DFT results

a-SiO$_{2}$ with 4.1 surface OH sites per nm², band of the umbrella of CH3 bonded to C (mixed with the wag of CH2 bonded to C and N; 3 modes per cell) at the reacting site after the step O-H* + Hf(NEtMe)4 → O-Hf(NEtMe)3* + HNEtMe, 1.5 nm² cell | r2SCAN+rVV10 (remark: one small patch, and a learned potential made the glass; the product may have lower forms) | band composition (share of the assigned motion) 68 %